{"formula": "cubic AlAsS", "sg": "P213, No. 198", "xc": "r²SCAN+rVV10", "E_f [eV per atom]": -0.6}